HgPbO3 in R-3, (11-20) surface, 5.8 Å film
functional: SCAN
ionization energy: 7.1 eV

orthorhombic InAlS₂Se in Cmc2₁, No. 36, 2D form, 2 ML
functional: rev-vdW-DF2
ionization energy: 6.7 eV

hexagonal TiS₂ in P6₃mc, No. 186, 2D form, 2 ML
functional: r2SCAN+D3(BJ)
remark: doubtful
ionization energy: 6.1 eV

rhombohedral RhAl₃S₆ in R-3, No. 148, (11-20) surface plane, 12.0 Å thick film
functional: PBEsol
ionization energy: 6.3 eV